DFT results

Crystal, System, Method, Remark, Thermodynamic charge-state transition energy (0/-2) measured from the valence band top of amorphous SiO₂ [eV], Trap level (0/-2) below E_C of a-SiO₂ [eV]
"C at the Si site near the SiO₂/polar 4H-SiC interfaces, model no. 3", "Si-face (0001) 4H-SiC/a-SiO₂ interface 1, site 1.7 Å into the SiO₂, bonded to 4 O", HSE06, one site in one model; one charge is only metastable; this method missed its lab check, 5.90, 1.57